Calculated properties

r2SCAN+rVV10 predicts that a neutral Mg atom on Al's site in bare AlSb(110) (cell cross-section 1.61 nm² parallel to the surface) (remark: this method missed its lab check) has a segregation energy from the sixth atomic layer to the top atomic layer (negative if favourable) of -0.46 eV, a segregation energy from the sixth atomic layer to the second atomic layer (negative if favourable) of -0.14 eV, a segregation energy from the sixth atomic layer to the third atomic layer (negative if favourable) of -0.03 eV and a segregation energy from the sixth atomic layer to the fourth atomic layer (negative if favourable) of -0.01 eV.
RPBE//r2SCAN+rVV10 gives a neutral In atom on Ga's site in +3.0% biaxially strained clean GaAs(110) (cell cross-section 1.44 nm² parallel to the surface) (remark: r2SCAN+rVV10 missed its lab check) a segregation energy from the sixth atomic layer to the top atomic layer (negative if favourable) of -0.18 eV, a segregation energy from the sixth atomic layer to the second atomic layer (negative if favourable) of -0.10 eV, a segregation energy from the sixth atomic layer to the third atomic layer (negative if favourable) of -0.02 eV and a segregation energy from the sixth atomic layer to the fourth atomic layer (negative if favourable) of 0.00 eV.
RPBE//r2SCAN+rVV10 predicts that a neutral N atom on As's site in bare GaAs(110) (cell cross-section 1.35 nm² parallel to the surface) (remark: r2SCAN+rVV10 missed its lab check) has a segregation energy from the sixth atomic layer to the top atomic layer (negative if favourable) of -0.14 eV, a segregation energy from the sixth atomic layer to the second atomic layer (negative if favourable) of -0.28 eV, a segregation energy from the sixth atomic layer to the third atomic layer (negative if favourable) of 0.11 eV and a segregation energy from the sixth atomic layer to the fourth atomic layer (negative if favourable) of -0.05 eV.